First-principles data

crystal; system; theory; remark; valence band maximum with respect to the top-surface vacuum level [eV]; conduction band edge Ec relative to the vacuum level on the upper side [eV]
TaOFCl monolayer, NbOI2 structure type, alternately Cl- and F-bridged, dimerized across Cl; initialized with a polar distortion and relaxed; r2SCAN; "not checked against measurements; it has no polar well"; -5.531; -4.524